Calculated properties

We ran HSE06 ΔSCF on r²SCAN+rVV10 geometries on a Cl atom (in AlCl; bonded to Al; accepting an H bond from O) of the adsorbed product of the step O-H* + O-AlMeCl* → (O)2AlCl* + CH4 (earlier: AlMe2Cl monomer binds at O-H and loses Me as CH4) on a-InGaZnO4 (6.9 OH/nm²) (θ = 0.86 nm⁻²) (remark: not checked against measurements; one small patch, and a learned potential made the glass; the surface is metastable, as it has a lower form; the product may have lower forms) and found that its core-level Cl 2p3/2 binding-energy shift (relative to Cl bonded to Al in gaseous AlMe2Cl) is -1.97 eV.
When Li on Al's site next to Si on Al's site in wurtzite AlN (space group P63mc) (charge 0, C1 symmetry, local vibrational mode: the 2nd highest of 2, mainly a stretch of N-Li, in a phonon gap) is calculated with DFT-r2SCAN, the share of the mode's kinetic energy (on an N 1.95 Å from the defect's Li) is 0.28, the share of the mode's kinetic energy (on the defect's Li) is 0.27, the share of the mode's kinetic energy (on a nearby Al) is 0.08, the share of the mode's kinetic energy (on an N 1.97 Å from the defect's Li) is 0.06 and the angle of the motion from the c axis (for the defect's Li) is 88 degrees.